DFT results

A surface Al atom (bonded to 3 N, and to N of the adsorbate; 1.6 Å below the adsorbate-free surface's top heavy atom; one of 2 alike) beside intact adsorbed Hf(NMe2)4 on (0001) surface of AlN with three fluorine atoms for every four outermost aluminum atoms (adsorbed at a surface density of 1.00 × 10¹⁴ per cm²) was studied in HSE06 ΔSCF on r2SCAN+rVV10 geometries (remark: its lab check passed, but had no case like this; the slab has an unscreened polarization field; partly dissociated, with a bond stretched by over 18%; the slab's own field lowers the top's lines by roughly 0.55 eV against the substrate's; a bond of the surface opens), where its Al 2p3/2 binding energy shift relative to the substrate peak equals 0.08 eV.